Simulation summary

Within r2SCAN+rVV10, Sr$_{5}$SeS$_{4}$ (C2/m) (remark: without LO-TO splitting) is found to have a highest zone-center phonon of 245 cm⁻¹.
Within r2SCAN meta-GGA, SbO(AsO4) (P212121) is found to have an isochoric specific heat at 298 K of 0.442 J/(g K).
Holes in chalcopyrite CuInS2 (I-42d) was studied in HSE06 + SOC, where its highest power factor over relaxation time (300 K) equals 17 ×10¹⁰ W/(m K² s), its highest power factor over relaxation time (600 K) equals 45 ×10¹⁰ W/(m K² s) and its highest power factor over relaxation time (900 K) equals 73 ×10¹⁰ W/(m K² s).
Cu2SiSe2S (Cmc21) was studied in r2SCAN + SOC (remark: The undoped crystal's own electrons and holes change the coefficient by 10 μV/K or more up to 10¹⁸ per cm³ at 900 K, and the second set's often at heavier doping and lower temperature too. Those values hang on the gap, and on giving electrons and holes the same relaxation time. r2SCAN usually makes a gap too narrow. HSE06 gives these bands a gap of 1.87 eV), where its undoped Seebeck coefficient with scattering by density of states (600 K) equals -667 μV/K and its undoped Seebeck coefficient with scattering by density of states (900 K) equals -354 μV/K.
Within HSE06 + SOC, n-type carriers in Ba$_{2}$TeSe (R$\bar{3}$m) is found to have a highest power factor over relaxation time (300 K) of 10 ×10¹⁰ W/(m K² s), a highest power factor over relaxation time (600 K) of 28 ×10¹⁰ W/(m K² s) and a highest power factor over relaxation time (900 K) of 51 ×10¹⁰ W/(m K² s).
Within r2SCAN+rVV10 and r2SCAN, Ba$_{5}$Bi$_{2}$O$_{2}$ (P4/mmm) is found to have an electron Frohlich coupling of 1.10, an electron polaron binding of 25 meV, an electron polaron mass of 0.26 m_e, a hole Frohlich coupling of 1.13, a hole polaron binding of 25 meV and a hole polaron mass of 0.33 m_e.
Within r2SCAN+U, MnGeF6 (Fm-3m) (remark: has imaginary modes; without LO-TO splitting) is found to have a highest zone-center phonon of 670 cm⁻¹.
N-type carriers in sodium hexahydroxyplatinate (P$\bar{3}$) was studied in HSE06 + SOC, where its highest power factor over relaxation time (300 K) equals 17 ×10¹⁰ W/(m K² s), its highest power factor over relaxation time (600 K) equals 36 ×10¹⁰ W/(m K² s) and its highest power factor over relaxation time (900 K) equals 52 ×10¹⁰ W/(m K² s).
Y(SeO$_{3}$)F (P2$_{1}$/c) (300 K) was studied in r2SCAN meta-GGA, where its cubic forces at classical thermal displacements percent of harmonic equals 15, its four phonon percent of heat carrying phonons scattering equals 7 and its tunnelling percent of conductivity equals 12.
Within r2SCAN+rVV10, HfSnS$_{3}$ (Pnma) (300 K) is found to have a lattice thermal conductivity (a) of 0.98 W/(m K), a lattice thermal conductivity (b) of 4.5 W/(m K) and a lattice thermal conductivity (c) of 0.73 W/(m K).
In$_{2}$AsP (I$\bar{4}$2d) (300 K) was studied in r2SCAN+rVV10, where its frequency below which heat is carried (50%) equals 35 cm-1 and its frequency below which heat is carried (90%) equals 62 cm-1.
ZrS2 (R-3m) was studied in r2SCAN + SOC (remark: The undoped crystal's own electrons and holes change the coefficient by 10 μV/K or more up to 10¹⁸ per cm³ at 900 K, and the second set's often at heavier doping and lower temperature too. Those values hang on the gap, and on giving electrons and holes the same relaxation time. r2SCAN usually makes a gap too narrow. HSE06 gives these bands a gap of 1.58 eV), where its undoped carriers of each sign (600 K) equals 4.7e+15 per cm³ and its undoped carriers of each sign (900 K) equals 2.9e+17 per cm³.
Within r2SCAN meta-GGA, PtSnTe (P213) (remark: without LO-TO splitting) is found to have a highest zone-center phonon of 180 cm⁻¹.
N-type carriers in strontium niobium oxynitride (Ima2) was studied in HSE06 + SOC, where its Seebeck coefficient at 900 K (doping 1e+18 per cm³) equals -610 μV/K, its Seebeck coefficient at 900 K (doping 1e+19 per cm³) equals -414 μV/K, its Seebeck coefficient at 900 K (doping 1e+20 per cm³) equals -222 μV/K and its Seebeck coefficient at 900 K (doping 1e+21 per cm³) equals -86 μV/K.
Within HSE06 + SOC, n-type carriers in Nb$_{2}$Se$_{9}$ (P$\bar{1}$) is found to have a Seebeck coefficient at 600 K (doping 1e+18 per cm³) of -695 μV/K, a Seebeck coefficient at 600 K (doping 1e+19 per cm³) of -496 μV/K, a Seebeck coefficient at 600 K (doping 1e+20 per cm³) of -300 μV/K and a Seebeck coefficient at 600 K (doping 1e+21 per cm³) of -114 μV/K.
Within r2SCAN+rVV10, Ba2P2Se6 (P21/c) is found to have a rms displacement along one axis at 0 K (Ba) of 0.044 Å, a rms displacement along one axis at 0 K (P) of 0.047 Å and a rms displacement along one axis at 0 K (Se) of 0.048 Å.